{"formula": "low-density amorphous InGaZnO4 (5.53 g/cm³)", "case": "Ga atom (bonded to 4 O; 3.90 Å from the defect) at an O vacancy holding one H (charge -1; as H on metal; the missing O was bonded to 2 In and 1 Zn; nearest metals Zn at 1.7 Å, In at 1.7 Å, In at 2.3 Å, Zn at 3.2 Å and In at 3.3 Å)", "xc": "HSE06 on r2SCAN geometries", "remark": "such values missed their lab check; a learned potential made the glass; metals trap two of the electrons, and in HSE06 such forms are almost never as stable as charge +1", "quadrupole coupling C_Q of ⁷¹Ga [MHz]": -15.0}
{"formula": "amorphous indium gallium zinc oxide with an atomic ratio of In:Ga:Zn = 2:3:1", "case": "Ga atom (bonded to 4 O; 3.61 Å from the defect) at an O vacancy (charge 0; the missing O was bonded to 1 In, 1 Ga and 1 Zn; nearest metals Ga at 1.4 Å, Zn at 2.0 Å, In at 2.0 Å, In at 3.3 Å and Zn at 3.4 Å)", "xc": "HSE06 on r2SCAN geometries", "remark": "such values missed their lab check; a learned potential made the glass; the sign means little, as η is near 1", "quadrupole coupling C_Q of ⁷¹Ga [MHz]": 17.3}
{"formula": "amorphous indium gallium zinc oxide with an atomic ratio of In:Ga:Zn = 3:1:2", "case": "Ga atom (bonded to 5 O; 2.43 Å from the defect) at an O vacancy holding one H (charge +1; as H on metal; the missing O was bonded to 2 In and 1 Ga; nearest metals In at 2.0 Å, In at 2.4 Å, Ga at 2.4 Å, Ga at 3.2 Å and Zn at 3.5 Å)", "xc": "HSE06 on r2SCAN geometries", "remark": "such values missed their lab check; a learned potential made the glass", "quadrupole coupling C_Q of ⁷¹Ga [MHz]": 20.4}
{"formula": "amorphous In-Ga oxide (In:Ga = 1:5)", "case": "Ga atom (bonded to 5 O; to 6 O without the defect; 2.23 Å from the defect) at an O vacancy (charge +2; the missing O was bonded to 4 Ga; nearest metals Ga at 2.2 Å, Ga at 2.2 Å, Ga at 2.5 Å, Ga at 2.7 Å and Ga at 3.5 Å)", "xc": "HSE06 on r2SCAN geometries", "remark": "such values missed their lab check; a learned potential made the glass", "quadrupole coupling C_Q of ⁷¹Ga [MHz]": 17.9}
{"formula": "amorphous In-Ga-Zn oxide (In:Ga:Zn = 2:1:3)", "case": "Ga atom (bonded to 5 O at 1.87 to 2.08 Å), defect-free, quenched sample 1", "xc": "r²SCAN", "remark": "such values missed their lab check; a learned potential made the glass", "quadrupole coupling C_Q of ⁷¹Ga [MHz]": -10.7, "field-gradient asymmetry η": 0.57}
{"formula": "amorphous Ga-Zn oxide (Ga:Zn = 1:2)", "case": "Ga atom (bonded to 5 O at 1.92 to 2.17 Å), defect-free, quenched sample 2", "xc": "r²SCAN", "remark": "such values missed their lab check; a learned potential made the glass", "quadrupole coupling C_Q of ⁷¹Ga [MHz]": -9.8, "field-gradient asymmetry η": 0.29}
{"formula": "amorphous indium gallium zinc oxide with an atomic ratio of In:Ga:Zn = 1:3:2", "case": "Ga atom (bonded to 4 O; 2.67 Å from the defect) at an O vacancy holding two H (charge 0; as two H on metals; the missing O was bonded to 2 Ga and 1 Zn; nearest metals Ga at 1.9 Å, Ga at 2.0 Å, Zn at 2.2 Å, Ga at 3.1 Å and Ga at 3.2 Å)", "xc": "HSE06 on r2SCAN geometries", "remark": "such values missed their lab check; a learned potential made the glass", "quadrupole coupling C_Q of ⁷¹Ga [MHz]": 18.1}
{"formula": "amorphous indium gallium zinc oxide with an atomic ratio of In:Ga:Zn = 2:2:1", "case": "Ga atom (bonded to 4 O at 1.80 to 1.85 Å), sample 2, generated by quenching, no defect introduced", "xc": "HSE06 on r2SCAN geometries", "remark": "such values missed their lab check; a learned potential made the glass", "quadrupole coupling C_Q of ⁷¹Ga [MHz]": -15.9}